Simulation summary

| Formula | Symmetry | System | Method | Remark | Result | expt. |
|---|---|---|---|---|---|---|
| InGa4Al | C2/m | (110) surface, 11.8 Å film | LDA | doubtful: it includes the strain energy of another functional's geometry | surface energy γ 0.74 J/m2 | - |
| AsSeCl | C2/m | sheet, 3 layers | r2SCAN | - | CBM effective mass 0.56 mₑ | - |
| Ti3Zr2C2N3 | C2/m | (100) surface, 17.9 Å film | r2SCAN | - | surface energy γ 3.70 J/m2 | - |
| HgGa4P4Se | R3m | (11-20) surface, 7.8 Å film | r2SCAN | - | electron affinity χ 4.00 eV | - |
| NiSbAs | Pmn2₁ | (100)-oriented surface, 9.3 Å thick film | HSE03+SOC | - | near-Fermi-level density of states (DOS, window half-width ≈ 0.2 eV) 0.329 states/eV per atom | - |
| Hf₅S₈Se₂ | C2/m | 2D slab, 2 monolayers | r²SCAN+D3(BJ) | - | E_vac − E_VBM 6.40 eV | - |
| β-WP₂ | - | substitutional Zr impurity at the W site (ZrW), substitution level 1/12 | r2SCAN | - | substitution energy -1.17 eV | - |
| MgRuCoGe | F-43m | (110) surface, 6.3 Å film | r²SCAN+rVV10 | doubtful: the cells may be in different spin or electronic states, so their differences needn't come from the stated change | net magnetization 0.32 μB per atom | - |
| Al₃Zr₂ | - | thin film exposing the (110) face, ~9 Å thick ({210} of the parent cubic lattice), outermost Al replaced by Zn | PBEsol | - | near-Fermi-level density of states (DOS, window half-width ≈ 0.2 eV) 0.782 states/eV per atom | - |
| InSbGeTe4 | R3m | neutral Sb-on-Te antisite (next to 3 Ge and 3 Sb), 28-atom cell | r2SCAN | - | theoretical maximum gap around the Fermi energy 0.215 eV; theoretical HOMO-LUMO gap 0.000 eV | - |
| Co8Ge5Si3 | R3 | Pd substituting for Co (site 4 of 4), 1 in 16 | r²SCAN+rVV10 | - | substitution energy 0.18 eV | - |
| ScRh6P4 | P-6 | - | r2SCAN | - | near-Fermi-level density of states (DOS, window half-width ≈ 0.4 eV) 0.445 states/eV per atom | - |
| CaSnO3 | R-3 | Lu substituting for Ca, 1 in 8 | HSE06 | doubtful: it includes the strain energy of another functional's geometry | substitution energy 0.47 eV | - |
| SnIn₃Cu₄ | Pmm2 | - | r2SCAN | - | lattice parameter a 3.526 Å; lattice parameter b 4.101 Å; lattice parameter c 9.747 Å | - |
| Ag₂Pd₅Mo | I4/mmm | - | r2SCAN | - | volume per atom 15.5 A^3/atom | - |
| montroydite (HgO) | Pnma | Cd substituting for Hg, 1 in 16 | HSE06+D3(BJ) | doubtful: it includes the strain energy of another functional's geometry | substitution energy -1.20 eV | - |
| PtSeTe | P3m1 | neutral Te-on-Pt antisite (TePt) (site 5 of 5), 45-atom host supercell | HSE06+D3(BJ) | - | near-Fermi-level density of states (DOS, window half-width ≈ 0.4 eV) 0.264 states/eV per atom | - |
| AsSeS | P1 | - | LC-ωPBE | - | theoretical maximum gap around the Fermi energy 7.188 eV; theoretical HOMO-LUMO gap 7.188 eV | - |
| AgPd₄ | R-3m | (10-11)-oriented surface, 4.8 Å thick film | HSE06 | - | theoretical band gap E_g 0.00 eV | - |
| HfPdZn4 | P6/mmm | Cd substituting for Zn, 1 in 24 | r²SCAN+D3(BJ)+SOC | - | near-Fermi-level density of states (DOS, window half-width ≈ 0.4 eV) 0.317 states/eV per atom | - |
| BaLaSb | I4/mmm | - | PET-OMat-S (machine-learned potential) | - | Hill shear modulus 15.53 GPa; Young's modulus E in the Hill approximation 39.62 GPa; VRH Poisson's ratio 0.276; polycrystalline longitudinal sound velocity 2.976 km/s; S-wave velocity of the polycrystalline material 1.655 km/s; θ_D from the mean sound velocity 162.0 K | - |
| Zr₂HfS₃Se₃ | Cm | - | r²SCAN+D3(BJ) | - | volume per atom 23.9 A^3/atom | - |
| CuSrGe | P-6m2 | - | r2SCAN | doubtful | near-Fermi-level density of states (DOS, window half-width ≈ 0.4 eV) 0.521 states/eV per atom | - |
| Al₃AgAu₄Ca₂ | P-4m2 | neutral vacant Au site (VAu) (site 1 of 3), 30-atom host supercell | r2SCAN | - | average outward breathing displacement of the defect's nearest neighbours -0.260 Å; maximum change in position of a host atom 0.282 Å | - |
| Pt5Cu3 | R-3m | - | BEEF-vdW | - | volume per atom 14.7 A^3/atom | - |
| ZrSe₂ | C2/m | - | PBEsol | - | volume per atom 20.7 A^3/atom | - |
| AuCu2 | I41/amd | (001) surface, 5.7 Å film | HISS | - | near-Fermi-level density of states (DOS, window half-width ≈ 0.2 eV) 0.262 states/eV per atom | - |
| GaPdLaN | P4/nmm | neutral vacant Pd site (VPd), vs. pure elements, 32 atoms/cell | PBEsol | - | ΔE_f 2.01 eV | - |
| NbW3Mo2 | Imma | (001) surface, 9.0 Å film | optB88-vdW | - | work function Φ 4.83 eV | - |
| Al₃GaSc₄N₈ | Cm | substitutional Mg impurity at the Sc site (MgSc) (site 4 of 4), substitution level 1/8 | AM05 | doubtful: it includes the strain energy of another functional's geometry | substitution energy 3.46 eV | - |
| In₃AgAu₂YCa₂ | Cm | substitutional Cd impurity at the Ca site (CdCa), substitution level 1/6 | PBEsol | - | substitution energy 1.45 eV | - |
| W | Pm-3n | (110)-oriented surface, 8.0 Å thick film | HSE03 | - | work function Φ 4.55 eV | W (Im-3m): work function 5.1 eV ((110) face, clean metal, UV photoelectron spectroscopy) |